{"compound": "Bi₆TeO₁₂", "space_group": "R3̄", "method": "r2SCAN+rVV10", "mass per unit volume [g/cm^3]": 8.97, "formation energy ΔEcp relative to the most competing phases [meV/atom]": 17, "atomisation energy per atom [eV/atom]": 4.05}
{"compound": "Sc6NiTe2", "space_group": "P-62m", "method": "r2SCAN meta-GGA", "mass per unit volume [g/cm^3]": 4.97, "formation energy ΔEcp relative to the most competing phases [meV/atom]": -10, "atomisation energy per atom [eV/atom]": 4.45, "density of states at the Fermi energy [per eV per atom]": 1.08}
{"compound": "Sr2PdO4", "space_group": "I4/mmm", "method": "r2SCAN meta-GGA", "mass per unit volume [g/cm^3]": 5.92, "formation energy ΔEcp relative to the most competing phases [meV/atom]": 49, "density of states at the Fermi energy [per eV per atom]": 0.37}
{"compound": "La₂TeI₂", "space_group": "R3̄m", "method": "rev-vdW-DF2", "mass per unit volume [g/cm^3]": 5.73, "formation energy ΔEcp relative to the most competing phases [meV/atom]": -2, "density of states at the Fermi energy [per eV per atom]": 0.57}
{"compound": "AlCdSbTe", "space_group": "R3m", "method": "r2SCAN meta-GGA", "mass per unit volume [g/cm^3]": 5.04, "formation energy ΔEcp relative to the most competing phases [meV/atom]": 18, "atomisation energy per atom [eV/atom]": 2.77}
{"compound": "MnMg₆SrO₈", "space_group": "P4/mmm", "method": "r2SCAN+U", "mass per unit volume [g/cm^3]": 3.98, "formation energy ΔEcp relative to the most competing phases [meV/atom]": 223}
{"compound": "MgGa2SiN4", "space_group": "Pmn21", "method": "r2SCAN meta-GGA", "mass per unit volume [g/cm^3]": 4.68, "formation energy ΔEcp relative to the most competing phases [meV/atom]": 6, "atomisation energy per atom [eV/atom]": 4.89}
{"compound": "bcc Mo", "method": "r2SCAN meta-GGA", "mass per unit volume [g/cm^3]": 10.19, "formation energy ΔEcp relative to the most competing phases [meV/atom]": 2, "atomisation energy per atom [eV/atom]": 5.63, "density of states at the Fermi energy [per eV per atom]": 0.55, "observed": "density = 10.22 g/cm³ (bcc, 293 K), cohesive energy = 157.3 kcal/mol (bcc, enthalpy of atomization)"}
{"compound": "V₂TiC₂", "space_group": "R3̄m", "method": "r2SCAN meta-GGA", "mass per unit volume [g/cm^3]": 5.46, "formation energy ΔEcp relative to the most competing phases [meV/atom]": 5, "atomisation energy per atom [eV/atom]": 6.58, "density of states at the Fermi energy [per eV per atom]": 0.29}
{"compound": "AlNiKF₆", "space_group": "Imma", "method": "r2SCAN+U", "mass per unit volume [g/cm^3]": 3.25, "formation energy ΔEcp relative to the most competing phases [meV/atom]": 7}
{"compound": "TiBi₂O₅", "space_group": "Cmc2₁", "method": "r2SCAN meta-GGA", "mass per unit volume [g/cm^3]": 7.31, "formation energy ΔEcp relative to the most competing phases [meV/atom]": 14, "atomisation energy per atom [eV/atom]": 5.00}
{"compound": "CuMg2AlSe4", "space_group": "I-42m", "method": "r2SCAN+rVV10", "mass per unit volume [g/cm^3]": 4.00, "formation energy ΔEcp relative to the most competing phases [meV/atom]": 29, "atomisation energy per atom [eV/atom]": 3.87}
{"compound": "Cu₃Ba₂O₅", "space_group": "Cmmm", "method": "r2SCAN+U", "mass per unit volume [g/cm^3]": 6.04, "formation energy ΔEcp relative to the most competing phases [meV/atom]": 31}
{"compound": "Nb₄TiC₄", "space_group": "C2/m", "method": "r2SCAN meta-GGA", "mass per unit volume [g/cm^3]": 7.14, "formation energy ΔEcp relative to the most competing phases [meV/atom]": -16, "atomisation energy per atom [eV/atom]": 7.53, "density of states at the Fermi energy [per eV per atom]": 0.28}
{"compound": "Al₃MnHf₂", "space_group": "R3̄m", "method": "r2SCAN meta-GGA", "mass per unit volume [g/cm^3]": 8.06, "formation energy ΔEcp relative to the most competing phases [meV/atom]": 8, "atomisation energy per atom [eV/atom]": 4.94, "density of states at the Fermi energy [per eV per atom]": 0.67}
{"compound": "Cu2InAlO4", "space_group": "P-3m1", "method": "r2SCAN meta-GGA", "mass per unit volume [g/cm^3]": 5.88, "formation energy ΔEcp relative to the most competing phases [meV/atom]": 121, "atomisation energy per atom [eV/atom]": 4.84}
{"compound": "GaV₈", "space_group": "I4/mmm", "method": "r2SCAN meta-GGA", "mass per unit volume [g/cm^3]": 6.49, "formation energy ΔEcp relative to the most competing phases [meV/atom]": 35, "atomisation energy per atom [eV/atom]": 4.54, "density of states at the Fermi energy [per eV per atom]": 0.97}
{"compound": "Cu₂Sr₃Si₃", "space_group": "Amm2", "method": "r2SCAN meta-GGA", "mass per unit volume [g/cm^3]": 3.80, "formation energy ΔEcp relative to the most competing phases [meV/atom]": 142, "atomisation energy per atom [eV/atom]": 3.71, "density of states at the Fermi energy [per eV per atom]": 0.40}
{"compound": "Nd(HCO₂)(SO₄)·H₂O", "space_group": "P4₁", "method": "r2SCAN meta-GGA", "mass per unit volume [g/cm^3]": 3.54, "formation energy ΔEcp relative to the most competing phases [meV/atom]": 44}
{"compound": "AlTi₂C MAX phase", "method": "GGA-PBEsol", "mass per unit volume [g/cm^3]": 4.11, "formation energy ΔEcp relative to the most competing phases [meV/atom]": -20, "density of states at the Fermi energy [per eV per atom]": 0.32, "observed": "density = 4.1 g/cm³ (211 MAX phase)"}
{"compound": "Ru2Sn3", "space_group": "Pbcn", "method": "r2SCAN meta-GGA", "mass per unit volume [g/cm^3]": 9.72, "formation energy ΔEcp relative to the most competing phases [meV/atom]": -10, "atomisation energy per atom [eV/atom]": 4.63}
{"compound": "ZnCaO₂", "space_group": "Pnma", "method": "r2SCAN meta-GGA", "mass per unit volume [g/cm^3]": 4.80, "formation energy ΔEcp relative to the most competing phases [meV/atom]": 34, "atomisation energy per atom [eV/atom]": 4.70}
{"compound": "Ni₄ZrAs₂", "space_group": "P4₂/mnm", "method": "r2SCAN meta-GGA", "mass per unit volume [g/cm^3]": 8.59, "formation energy ΔEcp relative to the most competing phases [meV/atom]": -14, "atomisation energy per atom [eV/atom]": 4.85, "density of states at the Fermi energy [per eV per atom]": 0.72}
{"compound": "trigonal Bi₂Mg₃", "method": "r2SCAN+rVV10", "mass per unit volume [g/cm^3]": 5.93, "formation energy ΔEcp relative to the most competing phases [meV/atom]": -76, "atomisation energy per atom [eV/atom]": 2.41, "observed": "density = 5.945 g/cm³ (298 K)"}
{"compound": "Hf₄CO", "space_group": "P2₁/c", "method": "r2SCAN meta-GGA", "mass per unit volume [g/cm^3]": 13.07, "formation energy ΔEcp relative to the most competing phases [meV/atom]": 62, "atomisation energy per atom [eV/atom]": 7.28, "density of states at the Fermi energy [per eV per atom]": 0.31}
{"compound": "antiperovskite CuNi₃N", "method": "r2SCAN meta-GGA", "mass per unit volume [g/cm^3]": 8.30, "formation energy ΔEcp relative to the most competing phases [meV/atom]": -16, "atomisation energy per atom [eV/atom]": 4.55, "density of states at the Fermi energy [per eV per atom]": 0.65}
{"compound": "SnTi₂Hf", "space_group": "Cmcm", "method": "r2SCAN meta-GGA", "mass per unit volume [g/cm^3]": 8.49, "formation energy ΔEcp relative to the most competing phases [meV/atom]": -11, "atomisation energy per atom [eV/atom]": 5.09, "density of states at the Fermi energy [per eV per atom]": 0.36}
{"compound": "RbScO2", "space_group": "P63/mmc", "method": "r2SCAN meta-GGA", "mass per unit volume [g/cm^3]": 4.61, "formation energy ΔEcp relative to the most competing phases [meV/atom]": -27, "atomisation energy per atom [eV/atom]": 5.55}
{"compound": "TaRuSb", "space_group": "F-43m", "method": "r2SCAN meta-GGA", "mass per unit volume [g/cm^3]": 11.51, "formation energy ΔEcp relative to the most competing phases [meV/atom]": -134, "atomisation energy per atom [eV/atom]": 6.06}
{"compound": "HgAg₂SiSe₃S", "space_group": "Cm", "method": "r2SCAN+rVV10", "mass per unit volume [g/cm^3]": 6.11, "formation energy ΔEcp relative to the most competing phases [meV/atom]": 42, "atomisation energy per atom [eV/atom]": 3.20}
{"compound": "GaCo₄Fe", "space_group": "C2/m", "method": "r2SCAN meta-GGA", "mass per unit volume [g/cm^3]": 8.71, "formation energy ΔEcp relative to the most competing phases [meV/atom]": 55, "atomisation energy per atom [eV/atom]": 4.52, "density of states at the Fermi energy [per eV per atom]": 0.68}
{"compound": "tetragonal Ta", "space_group": "P4₂/mnm", "method": "r2SCAN meta-GGA", "mass per unit volume [g/cm^3]": 16.30, "formation energy ΔEcp relative to the most competing phases [meV/atom]": -10, "atomisation energy per atom [eV/atom]": 7.97, "density of states at the Fermi energy [per eV per atom]": 0.69, "observed": "density = 16.326 g/cm³ (β); Ta (phase not stated): cohesive energy = 187 kcal/mol (heat of formation of gaseous atoms)"}